First-principles data

O vacancy with added H near the interface of Al2O3 on cation-terminated In0.5Ga0.5As(001), 0.1 Å into the In0.5Ga0.5As from interface 1, the upper cation-terminated (001) face of In0.5Ga0.5As against Al2O3 by r2SCAN (remark: one site in one model; the passivant doesn't stay bonded at the defect; not checked against measurements) -> energy gained by binding H, relative to interstitial H 4.4 Å into a-Al2O3, for E_F at the In0.5Ga0.5As valence-band edge -1.01 eV, hydrogen binding energy relative to the interstitial 4.4 Å inside amorphous Al2O3, with the Fermi level at the middle of the In0.5Ga0.5As band gap (positive if bound) -1.01 eV, binding energy of H referenced to interstitial H (4.4 Å into the amorphous Al2O3), Fermi energy at the CBM of In0.5Ga0.5As, positive = bound -1.01 eV